Simulation summary

crystal & space group & system & lab value & theory & remark & result \\
\hline
F₈Fe₃Mn & No. 65 & - & - & PBEsol+U & not the ground state & largest spin moment on one atom 4.706 μB \\
CGe₂O₂ & No. 119 & two-dimensional (2D) nanosheet, 3 layers & - & SCAN & - & electron affinity 5.78 eV \\
β-tin Si & No. 141 & Cᵢ⁰ center, 32-atom cell, from the pure elements & - & MACE-MPA-0 (machine-learned potential) & - & formation energy 1.62 eV \\
Mo (001) surface & - & 11.0 Å film & bulk Mo (Im-3m): band gap = 0 eV (a metal, no gap) & PW91 & - & calculated band gap 0.00 eV \\
Si₄TaTi & No. 38 & - & - & PBE & - & volume 14.7 Å³ per atom \\
Ag2NiSn & P4/nmm & (100) surface, 8.3 Å film & - & LDA (VWN) & doubtful: it includes the strain energy of another functional's geometry & surface energy 1.24 J/m² \\
InS₃Sc (101̄0) surface & No. 194 & 14.4 Å film & - & LDA & doubtful: it includes the strain energy of another functional's geometry & surface energy 0.63 J/m² \\
GaIn₂N₆Sc₃ & No. 6 & - & - & PBEsol & - & mean distance from Sc to its 6 nearest neighbours 2.231 Å; mean distance from Ga to its 6 nearest neighbours 2.196 Å \\
MoSeTe₃Ti & No. 156 & - & - & SCAN & doubtful: it includes the strain energy of another functional's geometry & formation energy -0.59 eV per atom \\
C₃Ta₂V & No. 71 & - & - & PBE & doubtful: it includes the strain energy of another functional's geometry & formation energy -0.54 eV per atom \\
AlGaIn₂Sb₄ & No. 121 & - & - & PBE+D3(BJ) & doubtful: the gap is so narrow that the bands may be crossed or inverted & calculated band gap 0.06 eV \\
MgO₂Zn & No. 65 & - & - & PBEsol+U & - & volume 12.4 Å³ per atom \\
Nb₃Ta₃W₂ & No. 47 & - & - & LDA & - & formation energy -0.03 eV per atom \\
InN₃ScY (010) surface & No. 44 & 9.5 Å film & - & PBEsol & - & electron affinity 2.58 eV \\
Sn3WS4Se4 & P-6m2 & - & - & rVV10 & - & density of states within about 0.4 eV of the Fermi level 0.376 states/eV per atom; highest zone-centre vibration of the computed cell 357.9 cm⁻¹ \\
CdCu₂O₄Sn & No. 149 & V_O⁰ center (4-fold site), 24-atom cell & - & r2SCAN & doubtful & density of states within about 0.4 eV of the Fermi level 0.124 states/eV per atom \\